Relaxed structures from a DFT study of a regular Si-O bond near the interface of monoclinic HfO2(001) on amorphous SiO2

They can include metastable forms and reference structures, such as a clean host or a free molecule. Learned potentials proposed many of the starting structures, and made any amorphous part.

A reaction's end (FHHf50O178Si39), relaxed in r2SCAN:
269
Lattice="11.4649 0 0 0.1224 11.5557 0 0 0 26.6217" pbc="T T T"
O 10.489 1.862 0.12
O 0.534 4.106 0.067
O 2.894 8.665 0.115
O 7.938 8.847 0.11
O 3.449 11.338 0.104
O 1.176 6.763 0.198
O 6.159 4.176 0.308
O 2.78 2.316 0.527
O 9.642 5.331 0.525
O 0.598 9.336 0.534
O 7.463 0.264 0.63
Hf 5.689 11.419 0.676
O 5.454 7.022 0.79
Hf 3.539 6.797 0.97
Hf 9.999 9.043 0.981
Hf 0.78 2.258 1.237
Hf 7.763 4.517 1.249
Hf 9.127 0.814 1.417
Hf 4.732 3.21 1.393
Hf 0.136 5.614 1.587
Hf 2.413 10.122 1.574
Hf 6.823 8.017 1.687
O 1.196 0.341 1.794
O 8.311 2.712 1.814
O 3.606 4.909 1.757
O 5.842 9.752 1.888
O 10.635 7.383 2.005
O 5.478 1.47 2.37
O 10.136 10.718 2.411
O 7.752 6.194 2.467
O 0.917 3.801 2.554
O 3.294 8.381 2.589
O 8.617 8.702 2.729
O 10.817 1.774 2.756
O 6.299 4.051 2.83
O 1.687 6.307 2.817
O 3.856 10.996 2.804
O 10.334 5.147 3.234
O 8.15 0.592 3.299
O 3.559 2.884 3.26
O 1.253 9.768 3.299
O 5.909 7.62 3.521
Hf 0.217 0.033 3.675
Hf 7.142 2.323 3.695
Hf 2.624 4.648 3.706
Hf 9.5 7.003 3.718
Hf 4.84 9.381 3.767
Hf 3.978 1.08 4.05
Hf 1.776 7.96 4.147
Hf 8.671 10.333 4.112
Hf 10.864 3.384 4.164
Hf 6.323 5.719 4.179
O 1.941 0.823 4.426
O 8.855 3.076 4.505
O 4.323 5.44 4.471
O 6.656 10.084 4.457
O 11.228 7.596 4.575
O 5.87 1.348 5.048
O 1.316 3.664 5.11
O 8.224 5.965 5.118
O 10.556 10.579 5.069
O 3.651 8.282 5.174
O 11.151 1.499 5.362
O 6.597 3.81 5.396
O 2.063 6.109 5.416
O 8.95 8.427 5.38
O 4.373 10.755 5.371
O 8.286 11.325 5.947
O 3.605 2.047 5.956
O 10.498 4.42 5.958
O 1.369 8.992 5.954
O 5.96 6.608 6.074
Hf 1.596 1.76 6.307
Hf 8.483 4.082 6.349
Hf 6.28 11.011 6.309
Hf 3.928 6.391 6.382
Hf 10.85 8.664 6.363
Hf 9.908 0.443 6.739
Hf 5.325 2.788 6.742
Hf 0.775 5.085 6.79
Hf 7.702 7.395 6.786
Hf 3.107 9.691 6.767
O 8.969 2.265 7.133
O 4.336 4.548 7.124
O 6.699 9.166 7.092
O 2.124 11.473 7.066
O 11.32 6.889 7.242
O 6.209 1.083 7.671
O 1.657 3.373 7.714
O 10.889 10.307 7.684
O 8.574 5.695 7.761
O 4.004 7.988 7.773
O 0.094 1.31 7.99
O 7.024 3.668 7.995
O 2.434 5.942 8.04
O 9.351 8.239 8.044
O 4.777 10.576 7.965
O 8.829 0.124 8.551
O 4.352 2.509 8.647
O 11.141 4.721 8.608
O 2.033 9.36 8.56
O 6.697 7.112 8.691
Hf 7.896 1.906 8.919
Hf 5.681 8.872 8.947
Hf 1.117 11.173 8.942
Hf 3.313 4.246 8.988
Hf 10.232 6.542 9.061
Hf 4.702 0.635 9.34
Hf 0.149 2.905 9.376
Hf 7.119 5.269 9.402
Hf 2.489 7.57 9.445
Hf 9.391 9.873 9.396
O 2.701 0.425 9.673
O 7.388 9.634 9.732
O 5.103 5.006 9.793
O 9.605 2.478 9.88
O 0.518 7.065 9.948
O 6.581 0.954 10.279
O 1.996 3.235 10.29
O 11.278 10.179 10.254
O 8.968 5.433 10.396
O 4.439 7.808 10.381
O 5.143 10.299 10.536
O 0.47 1.061 10.649
O 7.3 3.392 10.55
O 2.847 5.65 10.656
O 9.691 7.989 10.723
O 2.097 8.712 11.115
O 11.193 3.915 11.221
O 8.97 10.99 11.205
O 4.343 1.504 11.277
O 6.732 6.182 11.485
Hf 9.171 3.662 11.595
Hf 4.748 5.956 11.589
Hf 7.023 10.552 11.627
Hf 2.357 1.234 11.691
Hf 0.126 8.267 11.724
Hf 6.06 2.403 11.822
Hf 10.655 0.003 11.902
Hf 1.443 4.644 11.935
Hf 3.858 9.424 11.867
O 2.755 10.947 12.135
Hf 8.413 7.102 12.337
O 4.861 3.981 12.382
O 7.5 8.828 12.358
O 1.472 6.835 12.62
O 9.566 1.643 12.791
O 2.524 3.078 12.788
O 11.042 9.844 12.766
O 7.022 0.758 12.884
O 3.985 7.709 13.028
O 7.582 3.118 13.084
O 9.31 4.975 13.084
O 10.484 7.083 13.128
O 5.319 10.4 13.171
O 0.73 0.663 13.29
O 3.384 5.442 13.402
Si 8.166 1.698 13.627
O 0.418 4.767 13.604
Si 2.702 6.917 13.643
Si 3.661 3.816 13.769
Si 10.562 5.602 13.92
O 3.763 0.909 13.967
O 8.088 6.97 14.31
O 1.624 9.704 14.341
Si 0.916 11.205 14.541
Si 4.896 11.246 14.482
H 3.164 1.205 14.672
O 4.869 3.251 14.717
F 2.631 3.895 15.055
O 2.254 7.298 15.14
O 8.184 1.526 15.233
O 10.888 11.004 15.186
O 5.915 0.369 15.385
O 10.409 5.44 15.526
O 8.833 9.213 15.494
O 4.09 10.309 15.531
Si 1.446 8.634 15.573
O 1.77 0.226 15.745
Si 8.189 7.712 15.716
O 11.323 8.462 15.742
Si 10.288 9.71 15.972
Si 6.921 1.274 16.259
Si 4.82 3.354 16.349
O 6.708 7.805 16.33
Si 2.892 10.734 16.536
O 6.248 2.673 16.739
O 4.673 4.923 16.721
O 9.038 6.998 16.934
O 2.086 9.36 16.885
O 3.641 2.477 17.051
Si 10.247 5.929 17.056
O 10.242 10.079 17.521
O 7.34 0.495 17.601
O 0.157 6.618 17.586
O 4.547 7.516 17.595
Si 6.04 8.168 17.739
O 3.448 11.513 17.821
Si 4.17 5.949 17.874
O 6.272 9.745 17.936
O 2.592 5.845 18.113
Si 3.118 1.523 18.242
O 9.97 4.757 18.187
O 1.547 1.719 18.575
Si 7.067 10.925 18.711
Si 1.209 6.323 18.777
O 6.657 7.497 19.091
Si 10.094 10.471 19.064
O 4.976 5.469 19.192
O 10.783 0.295 19.296
O 8.497 10.542 19.401
O 4.058 1.774 19.527
Si 10.674 4.35 19.625
Si 0.394 1.436 19.694
O 0.618 5.142 19.706
O 1.411 7.647 19.666
O 10.978 2.779 19.804
O 5.99 11.387 19.819
Si 6.12 6.274 19.994
O 10.808 9.325 19.963
O 7.365 5.321 20.318
O 1.875 10.091 20.421
Si 0.802 8.869 20.507
Si 4.848 0.824 20.577
O 9.788 4.769 20.919
O 1.171 0.993 21.07
O 3.68 0.064 21.446
O 5.853 1.731 21.443
O 5.431 6.747 21.395
Si 2.209 11.261 21.506
Si 8.33 4.956 21.559
O 5.207 4.164 22.009
O 0.637 8.467 22.073
O 7.752 3.564 22.209
Si 6.243 2.973 22.372
Si 5.026 5.684 22.547
O 8.305 6.18 22.652
O 1.734 10.666 22.966
O 3.546 5.838 23.114
Si 0.792 9.378 23.399
O 6.011 5.856 23.819
O 6.039 2.408 23.885
O 10.809 9.846 23.928
Si 7.412 6.612 23.958
O 7.134 8.176 24.236
O 10.125 0.722 24.339
O 11.233 3.006 24.432
O 1.73 4.668 24.383
O 8.301 10.411 24.494
O 3.51 1.443 24.601
Si 3.236 5.183 24.574
O 1.381 8.481 24.61
O 10.737 5.532 24.762
Si 9.827 10.775 24.797
Si 4.803 2.424 24.901
O 4.173 3.901 24.931
Si 0.342 4.376 25.077
Si 11.085 1.631 25.22
O 8.163 6.035 25.278
Si 7.286 9.417 25.287
O 1.117 1.082 25.69
O 3.464 6.229 25.726
O 5.956 10.212 25.709
Si 9.696 6.242 25.771
Si 2.751 1.107 25.996
O 10.144 7.755 26
Si 1.395 8.253 26.204
O 5.218 1.838 26.376
O 9.99 10.776 26.418

A reaction's end (FHHf50O178Si39), relaxed in r2SCAN:
269
Lattice="11.4649 0 0 0.1224 11.5557 0 0 0 26.6217" pbc="T T T"
O 10.511 1.814 0.108
O 0.546 4.063 0.058
O 2.893 8.627 0.091
O 7.953 8.828 0.119
O 3.467 11.305 0.096
O 1.181 6.718 0.205
O 6.165 4.151 0.305
O 2.793 2.281 0.515
O 9.666 5.281 0.541
O 0.603 9.298 0.513
O 7.467 0.237 0.627
Hf 5.692 11.391 0.705
O 5.473 7.006 0.751
Hf 3.565 6.77 0.962
Hf 10.011 9.004 0.984
Hf 0.797 2.219 1.23
Hf 7.775 4.477 1.243
Hf 9.138 0.773 1.408
Hf 4.745 3.179 1.396
Hf 0.154 5.569 1.592
Hf 2.425 10.082 1.555
Hf 6.84 7.972 1.685
O 1.211 0.299 1.78
O 8.327 2.674 1.809
O 3.635 4.888 1.762
O 5.878 9.715 1.9
O 10.652 7.341 2.006
O 5.493 1.432 2.371
O 10.149 10.676 2.403
O 7.767 6.151 2.464
O 0.936 3.758 2.551
O 3.311 8.342 2.571
O 10.834 1.733 2.748
O 8.633 8.655 2.728
O 6.315 4.005 2.826
O 1.701 6.26 2.83
O 3.88 10.954 2.781
O 3.564 2.838 3.238
O 10.352 5.104 3.241
O 8.16 0.545 3.289
O 1.269 9.722 3.278
O 5.901 7.562 3.496
Hf 7.164 2.282 3.697
Hf 2.645 4.604 3.709
Hf 9.517 6.958 3.717
Hf 0.36 11.546 3.663
Hf 4.858 9.338 3.758
Hf 3.996 1.04 4.041
Hf 1.798 7.92 4.14
Hf 8.691 10.289 4.103
Hf 10.884 3.341 4.165
Hf 6.34 5.673 4.178
O 1.961 0.771 4.418
O 8.879 3.026 4.509
O 4.346 5.364 4.493
O 6.678 10.012 4.464
O 11.253 7.545 4.567
O 5.889 1.303 5.041
O 1.34 3.62 5.11
O 8.244 5.916 5.115
O 10.574 10.539 5.05
O 3.673 8.232 5.171
O 11.177 1.457 5.346
O 6.623 3.769 5.392
O 2.094 6.063 5.434
O 8.976 8.377 5.375
O 4.397 10.71 5.359
O 3.619 2.032 5.92
O 1.387 8.961 5.927
O 8.305 11.292 5.928
O 10.528 4.366 5.969
O 5.979 6.587 6.047
Hf 1.619 1.719 6.304
Hf 10.877 8.604 6.347
Hf 6.304 10.946 6.305
Hf 8.504 4.042 6.355
Hf 3.957 6.337 6.397
Hf 9.931 0.407 6.713
Hf 5.341 2.739 6.735
Hf 0.815 5.03 6.797
Hf 7.721 7.336 6.789
Hf 3.132 9.628 6.762
O 9.001 2.224 7.137
O 6.752 9.123 7.115
O 2.166 11.424 7.053
O 4.408 4.528 7.177
O 11.353 6.834 7.229
O 10.903 10.263 7.648
O 6.23 1.029 7.665
O 1.679 3.324 7.727
O 8.603 5.642 7.763
O 4.033 7.93 7.787
O 4.803 10.496 7.949
O 0.125 1.265 7.962
O 7.04 3.6 7.994
O 9.384 8.18 8.035
O 2.475 5.891 8.081
O 8.836 0.067 8.518
O 2.034 9.268 8.522
O 4.31 2.42 8.568
O 11.182 4.684 8.622
O 6.673 7.021 8.649
Hf 7.929 1.868 8.909
Hf 1.118 11.082 8.885
Hf 3.388 4.216 9.043
Hf 10.28 6.489 9.043
Hf 5.685 8.792 8.963
Hf 4.729 0.577 9.297
Hf 9.395 9.833 9.344
Hf 0.198 2.875 9.381
Hf 7.104 5.212 9.437
Hf 2.543 7.515 9.497
O 2.73 0.224 9.683
O 7.423 9.486 9.758
O 9.663 2.417 9.871
O 5.131 4.869 9.923
O 0.549 7.092 9.938
O 11.269 10.108 10.21
O 6.618 0.83 10.26
O 2.054 3.176 10.329
O 9.023 5.381 10.395
O 4.464 7.753 10.435
O 7.368 3.281 10.545
O 5.178 10.232 10.536
O 0.486 0.973 10.555
O 2.871 5.617 10.712
O 9.708 7.91 10.721
O 4.335 1.576 11.09
O 2.112 8.848 11.114
O 8.982 10.941 11.141
O 11.267 3.841 11.265
O 6.817 6.156 11.349
Hf 2.335 1.186 11.545
Hf 9.239 3.603 11.586
Hf 7.086 10.419 11.629
Hf 0.152 8.273 11.713
Hf 6.144 2.182 11.796
Hf 4.829 5.921 11.826
Hf 10.763 11.536 11.833
Hf 3.863 9.453 11.91
Hf 1.584 4.579 12.052
Hf 8.509 7.009 12.184
O 7.583 8.711 12.407
O 3.034 11.129 12.391
O 4.967 3.8 12.473
O 1.402 6.899 12.62
O 11.011 9.839 12.723
O 9.648 1.653 12.802
O 7.223 0.647 12.889
O 2.528 2.849 12.879
O 3.904 7.744 13.027
O 7.615 3.062 13.062
O 9.297 4.995 13.054
O 5.483 10.466 13.115
O 0.692 0.647 13.164
O 10.42 7.109 13.23
O 3.186 5.366 13.337
O 4.788 1.561 13.626
Si 3.992 3.058 13.562
O 0.421 4.773 13.645
F 5.745 6.036 13.641
Si 2.663 6.873 13.633
Si 8.255 1.692 13.654
Si 10.551 5.59 13.926
Si 5.044 0.016 14.259
H 7.022 6.49 14.338
O 1.586 9.81 14.301
O 7.951 6.863 14.442
Si 0.833 11.283 14.483
O 3.889 3.486 15.073
O 2.263 7.385 15.125
O 3.94 11.005 15.108
O 10.786 11.03 15.082
O 8.215 1.661 15.28
O 6.152 0.225 15.41
O 10.322 5.378 15.525
O 8.98 9.062 15.461
Si 1.601 8.793 15.578
O 1.531 0.411 15.727
Si 8.226 7.683 15.847
O 11.517 8.651 16.01
Si 10.334 9.768 15.998
Si 6.9 1.378 16.242
Si 2.909 11.121 16.329
O 6.017 2.74 16.432
Si 4.624 3.586 16.49
O 6.769 7.87 16.466
O 2.438 9.602 16.723
O 4.803 5.165 16.778
O 9.058 6.923 17.022
Si 10.259 5.831 17.074
O 3.559 2.989 17.541
O 0.189 6.506 17.527
O 10.086 10.283 17.492
O 3.428 0.335 17.585
O 7.213 0.79 17.718
O 4.568 7.714 17.683
Si 6.065 8.338 17.834
Si 4.219 6.141 17.937
O 6.318 9.92 17.888
O 2.643 5.967 18.137
O 9.998 4.682 18.226
Si 3.085 1.71 18.386
O 1.503 1.732 18.686
Si 7.023 11.105 18.741
Si 1.214 6.34 18.761
Si 10.032 10.577 19.068
O 6.651 7.719 19.225
O 5.001 5.661 19.267
O 10.756 0.356 19.376
O 8.448 10.714 19.43
O 1.312 7.703 19.603
O 3.957 1.752 19.729
Si 10.705 4.368 19.69
O 0.657 5.155 19.711
Si 0.377 1.459 19.823
O 10.739 9.377 19.901
O 5.919 11.398 19.878
O 10.99 2.813 19.978
Si 6.152 6.438 20.082
O 7.403 5.469 20.339
O 1.813 10.112 20.443
Si 0.719 8.905 20.482
Si 4.8 0.795 20.71
O 9.809 4.861 20.945
O 1.16 0.985 21.183
O 5.829 1.707 21.544
O 5.473 6.824 21.51
Si 8.34 5.01 21.574
Si 2.178 11.227 21.58
O 3.782 11.543 21.567
O 5.235 4.193 21.993
O 0.546 8.46 22.036
O 7.76 3.583 22.148
Si 6.257 2.998 22.39
Si 5.041 5.693 22.587
O 8.306 6.175 22.723
O 1.693 10.595 23.015
O 3.546 5.819 23.119
Si 0.738 9.306 23.404
O 6.084 2.482 23.924
O 6.007 5.811 23.88
O 10.763 9.773 23.946
Si 7.398 6.586 24.023
O 10.147 0.671 24.329
O 7.119 8.15 24.274
O 11.248 2.959 24.421
O 1.71 4.663 24.363
O 8.278 10.401 24.506
O 3.554 1.412 24.594
Si 3.219 5.159 24.573
O 1.342 8.387 24.59
O 10.709 5.474 24.762
Si 9.811 10.74 24.805
Si 4.825 2.419 24.916
O 4.144 3.873 24.941
Si 0.336 4.335 25.071
Si 11.108 1.583 25.209
O 8.148 6.005 25.343
Si 7.277 9.401 25.311
O 1.145 1.04 25.665
O 3.455 6.205 25.721
O 5.944 10.183 25.733
Si 9.699 6.196 25.792
Si 2.777 1.074 25.981
O 10.151 7.708 26.008
Si 1.393 8.201 26.193
O 5.233 1.816 26.384
O 9.987 10.744 26.422

A reaction's end (FHHf50O178Si39), relaxed in r2SCAN:
269
Lattice="11.4649 0 0 0.1224 11.5557 0 0 0 26.6217" pbc="T T T"
O 0.524 4.041 0.048
O 10.495 1.791 0.094
O 2.891 8.607 0.089
O 7.94 8.818 0.105
O 3.452 11.282 0.089
O 1.18 6.694 0.204
O 6.142 4.127 0.289
O 2.776 2.259 0.501
O 9.651 5.262 0.536
O 0.595 9.273 0.503
O 7.458 0.221 0.603
O 5.468 6.983 0.727
Hf 5.682 11.374 0.682
Hf 3.563 6.748 0.948
Hf 10 8.985 0.972
Hf 0.779 2.194 1.218
Hf 7.753 4.462 1.225
Hf 9.122 0.757 1.395
Hf 4.724 3.156 1.382
Hf 0.139 5.546 1.583
Hf 2.406 10.058 1.553
O 3.615 4.869 1.749
Hf 6.824 7.962 1.667
O 1.194 0.276 1.774
O 8.311 2.659 1.797
O 5.846 9.698 1.878
O 10.651 7.33 2.007
O 5.472 1.408 2.355
O 7.744 6.135 2.442
O 10.131 10.658 2.391
O 0.916 3.736 2.533
O 3.286 8.313 2.568
O 10.816 1.71 2.736
O 8.617 8.636 2.703
O 6.294 3.984 2.809
O 1.671 6.231 2.841
O 3.852 10.928 2.784
O 3.539 2.814 3.219
O 10.32 5.077 3.211
O 8.136 0.528 3.265
O 1.236 9.692 3.269
O 5.877 7.547 3.472
Hf 7.148 2.264 3.68
Hf 2.625 4.582 3.701
Hf 9.5 6.937 3.699
Hf 0.335 11.524 3.657
Hf 4.834 9.318 3.75
Hf 3.973 1.02 4.026
Hf 10.868 3.325 4.145
Hf 1.773 7.896 4.141
Hf 8.669 10.271 4.088
Hf 6.316 5.657 4.154
O 1.94 0.742 4.409
O 6.652 10.003 4.443
O 8.863 2.993 4.505
O 4.322 5.345 4.477
O 11.233 7.477 4.603
O 5.866 1.289 5.027
O 10.549 10.517 5.049
O 1.314 3.604 5.083
O 8.215 5.904 5.085
O 3.646 8.217 5.164
O 11.154 1.439 5.342
O 8.956 8.371 5.33
O 6.607 3.752 5.376
O 2.082 6.05 5.448
O 4.371 10.689 5.357
O 3.599 2.017 5.897
O 10.506 4.397 5.921
O 1.361 8.963 5.918
O 8.273 11.297 5.896
O 5.947 6.581 6.008
Hf 1.597 1.697 6.287
Hf 8.493 4.016 6.335
Hf 10.85 8.585 6.349
Hf 6.274 10.951 6.286
Hf 3.944 6.325 6.389
Hf 9.894 0.381 6.718
Hf 5.321 2.725 6.714
Hf 7.698 7.337 6.742
Hf 0.787 5.012 6.79
Hf 3.1 9.606 6.763
O 6.715 9.128 7.082
O 2.169 11.416 7.075
O 9.006 2.219 7.154
O 4.385 4.509 7.153
O 11.429 6.878 7.343
O 6.189 1.018 7.665
O 1.639 3.301 7.667
O 8.587 5.649 7.711
O 10.882 10.238 7.658
O 3.995 7.918 7.782
O 9.335 8.163 7.948
O 0.095 1.223 7.96
O 7.031 3.571 7.969
O 4.769 10.504 7.955
O 2.464 5.857 8.121
O 8.772 0.035 8.485
O 4.272 2.412 8.546
O 11.105 4.629 8.536
O 1.984 9.23 8.539
O 6.635 7.022 8.573
Hf 7.883 1.827 8.916
Hf 5.684 8.806 8.92
Hf 1.124 11.094 8.907
Hf 3.398 4.202 9.037
Hf 10.249 6.462 9.054
Hf 4.684 0.584 9.315
Hf 0.112 2.849 9.32
Hf 9.416 9.78 9.332
Hf 7.136 5.215 9.35
Hf 2.509 7.475 9.518
O 2.7 0.26 9.744
O 7.41 9.468 9.751
O 9.585 2.336 9.905
O 5.142 4.909 9.859
O 1.929 3.317 10.237
O 0.606 6.605 10.235
O 11.272 10.203 10.221
O 6.53 0.851 10.306
O 9.016 5.252 10.265
O 4.444 7.784 10.395
O 9.896 7.985 10.477
O 5.142 10.25 10.527
O 0.484 1.054 10.585
O 7.266 3.28 10.567
O 2.995 5.656 10.805
O 4.25 1.726 11.098
O 2.036 8.801 11.093
O 8.975 10.967 11.099
O 11.122 3.85 11.168
O 6.864 6.232 11.174
Hf 2.289 1.335 11.609
Hf 9.126 3.614 11.561
Hf 4.927 6.066 11.646
Hf 7.094 10.425 11.592
Hf 1.245 4.902 11.729
Hf 11.505 8.275 11.749
Hf 10.617 0.023 11.824
Hf 6.034 2.221 11.864
Hf 3.781 9.523 11.871
O 3.022 11.211 12.381
O 4.94 3.99 12.517
O 7.719 8.787 12.452
O 2.409 3.202 12.732
O 1.407 6.956 12.726
O 10.987 9.881 12.738
O 9.595 1.664 12.806
Hf 8.1 6.933 12.755
O 7.189 0.617 12.872
O 3.893 7.803 13.005
O 7.518 3.042 13.107
O 9.211 4.941 13.121
O 10.337 7.074 13.099
O 5.506 10.263 13.098
O 0.703 0.709 13.165
F 6.079 6.41 13.389
Si 3.632 3.925 13.486
O 0.36 4.821 13.51
Si 8.202 1.671 13.647
O 4.832 1.232 13.697
O 3.277 5.487 13.66
Si 2.674 7 13.7
Si 10.495 5.605 13.916
H 4.42 1.849 14.341
O 1.588 9.825 14.316
Si 5.269 11.266 14.33
Si 0.897 11.334 14.476
O 8.275 6.939 14.699
O 3.904 3.249 14.921
O 10.87 11.115 15.127
O 2.29 7.458 15.2
O 4.054 10.688 15.201
O 8.173 1.611 15.275
O 10.438 5.438 15.545
O 6.39 11.529 15.456
O 1.729 0.448 15.634
Si 1.542 8.829 15.616
O 8.928 9.282 15.795
Si 8.371 7.759 16.047
O 11.448 8.671 15.981
Si 10.382 9.905 16.102
Si 6.894 1.237 16.24
Si 2.973 11.046 16.336
O 5.895 2.535 16.378
Si 4.545 3.445 16.416
O 4.691 5.035 16.646
O 6.884 7.788 16.624
O 2.312 9.631 16.804
Si 10.416 5.886 17.103
O 9.281 7.035 17.192
O 3.448 2.883 17.449
O 0.396 6.494 17.512
O 3.521 0.263 17.573
O 4.601 7.62 17.643
O 10.408 10.51 17.582
O 7.232 0.738 17.739
Si 4.299 6.035 17.882
Si 6.068 8.304 17.886
O 6.259 9.897 17.91
O 10.144 4.727 18.252
O 2.765 5.865 18.289
Si 3.101 1.609 18.379
O 1.534 1.53 18.736
Si 7.047 11.038 18.749
Si 1.338 6.37 18.815
O 5.237 5.521 19.092
Si 10.109 10.612 19.153
O 6.61 7.756 19.318
O 8.492 10.608 19.368
O 1.457 7.782 19.576
O 10.698 0.407 19.674
O 4.039 1.718 19.677
Si 10.799 4.422 19.737
O 0.7 5.287 19.828
Si 0.432 1.456 19.935
O 10.814 9.37 19.925
O 5.988 11.348 19.923
O 11.169 2.882 19.993
Si 6.192 6.386 20.061
O 7.476 5.491 20.378
Si 0.812 8.936 20.485
O 1.861 10.184 20.472
Si 4.867 0.783 20.705
O 9.854 4.829 20.99
O 1.245 1.043 21.296
O 5.376 6.727 21.422
O 5.912 1.699 21.511
O 3.726 0.017 21.596
Si 8.391 5.01 21.616
Si 2.245 11.259 21.641
O 5.224 4.133 21.978
O 0.644 8.459 22.029
O 7.777 3.598 22.193
Si 6.283 2.98 22.394
Si 5.012 5.635 22.553
O 8.349 6.178 22.759
O 3.527 5.77 23.104
O 1.761 10.587 23.058
Si 0.788 9.297 23.407
O 6.007 5.788 23.819
O 6.074 2.445 23.917
O 10.8 9.762 23.923
Si 7.387 6.569 24.023
O 10.138 0.647 24.312
O 7.088 8.127 24.271
O 11.232 2.937 24.407
O 1.69 4.645 24.363
O 8.296 10.353 24.475
O 3.538 1.384 24.582
Si 3.202 5.13 24.566
O 1.355 8.356 24.591
O 10.68 5.448 24.753
Si 9.824 10.708 24.783
Si 4.81 2.391 24.902
O 4.13 3.846 24.927
Si 0.313 4.313 25.063
Si 11.094 1.56 25.195
Si 7.273 9.386 25.293
O 8.114 5.986 25.359
O 1.129 1.017 25.656
O 3.45 6.183 25.705
O 5.945 10.182 25.701
Si 9.675 6.173 25.787
Si 2.761 1.048 25.971
O 10.134 7.683 25.999
Si 1.393 8.176 26.192
O 5.216 1.792 26.371
O 9.987 10.715 26.401
